DFT results

Crystal & Space group & Theory & Result \\
\hline
stannic fluoride & P2$_{1}$/c & r2SCAN+rVV10 & nearest neighbours (Sn–F) 1.88 Å \\
Sc2Zn2Ga & Cmmm & r2SCAN & nearest neighbours (Zn–Zn) 2.47 Å; nearest neighbours (Zn–Ga) 2.66 Å; nearest neighbours (Sc–Zn) 2.87 Å \\
Ti$_{4}$AuAlN$_{2}$ & P-6m2 & r2SCAN & nearest neighbours (Ti–N) 2.07 Å; nearest neighbours (Ti–Al) 2.82 Å; nearest neighbours (Ti–Au) 2.84 Å \\
La$_{2}$Co$_{5}$B$_{4}$ & C2/m & r2SCAN & nearest neighbours (B–B) 1.71 Å; nearest neighbours (Co–B) 2.02 Å; nearest neighbours (La–B) 2.86 Å \\
Ca$_{2}$ZnSnO$_{5}$ & Cmc2$_{1}$ & r2SCAN & nearest neighbours (Zn–O) 1.95 Å; nearest neighbours (Sn–O) 2.02 Å; nearest neighbours (Ca–O) 2.29 Å \\
P4S5 & P21 & r2SCAN+rVV10 & nearest neighbours (P–S) 1.94 Å \\
TlScP$_{2}$Se$_{7}$ & C2 & r2SCAN+rVV10 & nearest neighbours (P–Se) 2.18 Å; nearest neighbours (Sc–Se) 2.67 Å; nearest neighbours (Tl–Se) 3.38 Å \\
C$_{4}$H$_{15}$N$_{9}$O$_{12}$ & P-1 & r2SCAN+rVV10 & nearest neighbours (H–O) 0.99 Å; nearest neighbours (H–N) 1.02 Å; nearest neighbours (C–H) 1.09 Å; nearest neighbours (O–N) 1.24 Å; nearest neighbours (C–N) 1.29 Å \\
Ti$_{6}$Ir$_{5}$Ga & C2/m & r2SCAN & nearest neighbours (Ti–Ir) 2.56 Å; nearest neighbours (Ti–Ti) 2.57 Å; nearest neighbours (Ti–Ga) 2.71 Å \\
PtTe & Cmcm & r2SCAN & nearest neighbours (Pt–Te) 2.64 Å \\
Mg8RuSn2 & Immm & r2SCAN & nearest neighbours (Mg–Ru) 2.65 Å; nearest neighbours (Mg–Mg) 2.90 Å; nearest neighbours (Mg–Sn) 2.96 Å \\
Cu$_{3}$HfSe$_{4}$ & P-43m & r2SCAN & nearest neighbours (Cu–Se) 2.48 Å; nearest neighbours (Hf–Se) 2.52 Å \\
LiAgInF$_{5}$ & C2/c & r2SCAN & nearest neighbours (Li–F) 1.86 Å; nearest neighbours (In–F) 2.06 Å; nearest neighbours (Ag–F) 2.41 Å \\
Ca$_{2}$Pt$_{3}$Ga$_{5}$ & Ibam & r2SCAN & nearest neighbours (Pt–Ga) 2.46 Å; nearest neighbours (Ca–Ga) 3.12 Å \\
Sc$_{2}$VCo$_{3}$ & P6$_{3}$/mmc & r2SCAN & nearest neighbours (V–Co) 2.40 Å; nearest neighbours (Sc–Co) 2.73 Å \\
Rb$_{3}$SrHg$_{2}$Cl$_{9}$ & P-3m1 & r2SCAN+rVV10 & nearest neighbours (Hg–Cl) 2.61 Å; nearest neighbours (Sr–Cl) 2.80 Å; nearest neighbours (Rb–Cl) 3.52 Å \\
ScIr$_{3}$Si$_{7}$ & R-3c & r2SCAN & nearest neighbours (Ir–Si) 2.42 Å; nearest neighbours (Sc–Ir) 3.04 Å \\
K₃La₃USe₈ & R3̄m & r2SCAN+rVV10 & nearest neighbours (U–Se) 2.86 Å; nearest neighbours (La–Se) 3.01 Å; nearest neighbours (K–Se) 3.32 Å \\
MnAu$_{2}$Br$_{6}$ & C2/c & r2SCAN+U+rVV10 & nearest neighbours (Au–Br) 2.46 Å; nearest neighbours (Mn–Br) 2.46 Å \\
Ca$_{2}$MgPd$_{4}$Si$_{3}$ & P-4m2 & r2SCAN & nearest neighbours (Pd–Si) 2.38 Å; nearest neighbours (Mg–Pd) 2.56 Å; nearest neighbours (Ca–Pd) 3.19 Å \\
Ca2Rh3In & R-3m & r2SCAN & nearest neighbours (Rh–In) 2.68 Å; nearest neighbours (Ca–Rh) 3.13 Å \\
RbGaBr$_{4}$ & Pnma & r2SCAN+rVV10 & nearest neighbours (Ga–Br) 2.33 Å; nearest neighbours (Rb–Br) 3.48 Å \\
SrCaZnSbAs & Cmc2$_{1}$ & r2SCAN+rVV10 & nearest neighbours (Zn–As) 2.57 Å; nearest neighbours (Zn–Sb) 2.81 Å; nearest neighbours (Ca–As) 2.89 Å; nearest neighbours (Sr–As) 3.09 Å \\
K$_{2}$Cr$_{2}$VS$_{6}$ & C2/m & r2SCAN & nearest neighbours (V–S) 2.40 Å; nearest neighbours (Cr–S) 2.42 Å; nearest neighbours (K–S) 3.13 Å \\
Ca$_{2}$MgSe$_{3}$ & Immm & r2SCAN & nearest neighbours (Mg–Se) 2.79 Å; nearest neighbours (Ca–Se) 2.89 Å \\
Mg$_{5}$Rh$_{3}$ & I4/mmm & r2SCAN & nearest neighbours (Mg–Rh) 2.65 Å; nearest neighbours (Mg–Mg) 2.83 Å \\
Ir$_{2}$TiGa & I4/mmm & r2SCAN & nearest neighbours (Ir–Ga) 2.67 Å; nearest neighbours (Ir–Ti) 2.67 Å \\
YIrAs & P-62m & r2SCAN & nearest neighbours (Ir–As) 2.61 Å; nearest neighbours (Y–As) 2.83 Å \\
AuSnS2 & R-3m & r2SCAN+rVV10 & nearest neighbours (Au–S) 2.26 Å; nearest neighbours (Sn–S) 2.71 Å \\
HfWAl6 & P4/mmm & r2SCAN & nearest neighbours (Al–Al) 2.72 Å; nearest neighbours (Hf–Al) 2.72 Å; nearest neighbours (W–Al) 2.72 Å \\
HfTiCSb & P-6m2 & r2SCAN & nearest neighbours (Ti–C) 2.21 Å; nearest neighbours (Hf–C) 2.27 Å; nearest neighbours (Ti–Sb) 2.87 Å; nearest neighbours (Hf–Sb) 2.99 Å \\
C17H14FIO2S & P-1 & r2SCAN+rVV10 & nearest neighbours (C–H) 1.08 Å; nearest neighbours (C–F) 1.35 Å; nearest neighbours (C–O) 1.36 Å; nearest neighbours (C–C) 1.38 Å; nearest neighbours (O–S) 1.50 Å; nearest neighbours (C–I) 2.11 Å \\